Calculated properties

optB88-vdW predicts that the (010) facet of Ba2Se3 [P-1] (19.6 Å thick film) (remark: doubtful: it includes the strain energy of another functional's geometry) has a surface energy of 0.58 J/m2.